DFT results

With rev-vdW-DF2, we obtain for TiH adsorbed on the N/Ti-terminated TiN(100) surface a shortest bond from adsorbate Ti to surface N of 1.87 Å, a shortest bond from adsorbate Ti to surface Ti of 2.77 Å, a shortest bond from adsorbate H to surface Ti of 1.94 Å and a Ti-H bond length within the adsorbate of 1.85 Å.